First-principles data

H-covered InP(001)-2×2, reaction In(CH3)3(g) + H* → In(CH3)2* + CH4(g) (exchange with a surface group; the molecule's C atom bonds to the surface group's H atom, and the rest of the molecule stays on the surface) at a surface P atom, one H on each dimer, 1.39 nm² cell by r2SCAN+rVV10 => transition-state interatomic distance of the C–H bond made in the reaction 1.49 angstrom, d(In–C) at the TS (bond cleaved) 2.39 angstrom, d(P–H) at the TS (bond cleaved) 1.70 angstrom, lower bound on the imaginary vibrational wavenumber of the transition state 1089 cm-1
hexagonal Rh5Y [P6/mmm, no. 191] by r2SCAN (remark: not checked against measurements; the lattice has imaginary phonons at 295 K in one or more functionals) => ballistic conductance per unit area across the (0001) plane 1.16 ×10¹⁵ S/m², ballistic conductance per unit area across the (10-10) plane 0.869 ×10¹⁵ S/m², ballistic conductance per unit area across the (11-20) plane 0.906 ×10¹⁵ S/m², ballistic conductance per unit area across the (10-11) plane 1.12 ×10¹⁵ S/m², ballistic conductance per area, mean over all planes 1.04 ×10¹⁵ S/m²
hydroxylated α-Al2O3(0001), with 15.3 bridging OH per nm², band of the bend of OH bonded to two Al and Hf (mixed with the bend of OH bonded to two Al; the highest in wavenumber of 3 such; one mode per cell) at the reacting site after the step O-H* + Hf(OMe)4 → O-Hf(OMe)3* + MeOH, 1.4 nm² cell by rev-vdW-DF2 (remark: such values missed their lab check in r2SCAN+rVV10; the product may have lower forms) => band position (harmonic approximation) 987 cm-1
amorphous indium zinc oxide with an atomic In:Zn ratio of 1:3, O atom (neighbours Zn at 1.95 Å (which has 4 O), Zn at 2.00 Å (4 O), Zn at 2.02 Å (4 O), Zn at 2.12 Å (3 O); 3.7 Å from the defect) at an O vacancy (charge 0; the missing O was bonded to 2 In and 2 Zn; nearest metals In at 1.4 Å, Zn at 2.1 Å, In at 2.7 Å, Zn at 3.2 Å and Zn at 3.3 Å) by LAK with a full core hole on r2SCAN geometries (remark: such values missed their lab check; a learned potential made the glass; includes a lasting rearrangement of the glass) => shift in the O K-edge absorption threshold with respect to the same atom without the defect -0.06 eV, centre-of-gravity shift of the O K-edge absorption spectrum with respect to the same atom in the defect-free cell -0.16 eV
gaseous FeCpCl(CO)2⁻, doublet, anion of: dicarbonylchloro(cyclopentadienyl)iron by PBE0-D3(BJ)//ωB97X-D3(BJ) => relative electronic energy of the quartet state (doublet = 0) 0.20 eV
aqueous cleavage of the Si-O bond of Si(OSi(OH)3)2(OH)-OSi(OH)3 (a cluster model of SiO2) by HF with H3O⁺, 3 further explicit waters, etchant at 1 mol/L, its parts already together, associative path by r2SCAN-D4/SMD//B3LYP-D4 (remark: this method missed its lab check) => Gibbs energy of activation at 25 °C taken as the largest increase from the reactants or any preceding minimum 59.8 kJ mol⁻¹, log10 of the Eyring rate constant per bond (s⁻¹) at 25 °C and 1 M preassociated etchant 2.3
surface-bound SiH3OH on silicon-terminated tetragonal WSi2(112) by detailed balance with unit sticking on r2SCAN+rVV10//rev-vdW-DF2 (remark: the same calculation in rev-vdW-DF2 missed its lab check on binding energies) => log10(k_des/s⁻¹) at 200 °C 9.4, log10(k_des/s⁻¹) at 300 °C 10.5, log10(k_des/s⁻¹) at 400 °C 11.3
Σ3 (111)[1-10] STGB in fcc Au by r2SCAN => closest Au-Au contact distance 2.92 angstrom
bare (100) face of TiN, reaction Mo(NMe2)4 → C8H23MoN4* + H* (by C-H scission, on the surface's metal atoms; Mo(NMe2)4 = tetrakis(dimethylamido)molybdenum), 1.16 nm² cell, gas at 10 Pa by transition-state theory on r2SCAN+rVV10 (remark: this method missed its lab check on sticking probabilities; crowded by its periodic images; the path was followed in a higher electronic state) => activation energy of the reaction from the adsorbed state, from the local Arrhenius slope at 250 °C 0.21 eV, lg(A/s⁻¹) for the forward reaction of the adsorbed reactant, T = 250 °C 11.7, log10 of the first-order rate constant for reaction of the adsorbed species, in s⁻¹, at 250 °C 9.7, log10 of the reaction probability per impingement at T = 250 °C 0.0
orthorhombic (Pca2_1) Hf0.5Zr0.5O2(001) ferroelectric capacitor with Ti-terminated TiN(111) electrodes at zero bias, 8 cation planes thick, ordered alloy, rock-salt TiN strained to fit the film, abrupt single-domain model, polarization counted from cubic fluorite, with 1/2 O removed for each outermost cation at its top interface, at the bottom electrode by r2SCAN+rVV10 (remark: this method missed its lab check; includes any change in the interface's bonding) => Δφ_Bn on switching P from pointing toward the electrode to pointing away from it 0.34 eV, n-type SBH difference between polarization states (away from minus toward the electrode, scaled to large film thickness) 0.38 eV, effective screening length λ_eff 0.031 angstrom
gaseous Ir(CO)(PF3), name: carbonyl(trifluorophosphine)iridium by CCSD(T)//ωB97X-D3(BJ) (remark: not checked against measurements; includes a large, rough spin-orbit shift) => adiabatic ionization potential 8.05 eV, E(neutral) − E(anion) with both at the neutral equilibrium geometry 1.50 eV
amorphous SiO2 film surface with an areal OH density of 4.1/nm², reaction [CH3O3S]* + MoCl5 → Cl* + [CH3O3S]MoCl4 at a full inhibitor layer of methanesulfonic acid (bound by MeSO3H + OH* → CH3SO3* + H2O; 3.4 per nm²), 1.45 nm² cell by rev-vdW-DF2//r2SCAN+rVV10 (remark: not checked against measurements; a structure isn't fully relaxed; from a constrained structure, not a true saddle; one patch of a glass that a learned potential made; the slab has a lower form) => transition-state energy referenced to the reactants at infinite separation 0.52 eV, barrier height measured from the adsorbed state 1.13 eV